DFT results

bare Cu(111), surface Cu atom (bonded to 9 Cu, and to Si of the adsorbate; level with the adsorbate-free surface's top heavy atom; one of 2 alike) beside the adsorbed product of the step SiH3(NiPr2) → SiH3* + NiPr2*, coverage 1.14 per nm² by PBEsol ΔSCF on r2SCAN+rVV10 geometries (remark: its lab check passed, but had no case like this; the product may have lower forms) -> binding energy of the Cu 2p3/2 photoemission line (zero at the Fermi level, calibrated using one measured line) 932.86 eV, Cu 2p3/2 CLS relative to the substrate component 0.05 eV